{"formula": "tetragonal ZnTl2SiP4", "sg": "I-42m, No. 121", "xc": "DFT-HSE06", "lowest optical phonon at the zone centre (negative if imaginary) [cm⁻¹]": 57.57}
{"formula": "orthorhombic CsBi2F7", "sg": "Cmmm, No. 65", "xc": "optB88-vdW", "lowest optical phonon at the zone centre (negative if imaginary) [cm⁻¹]": -42.05}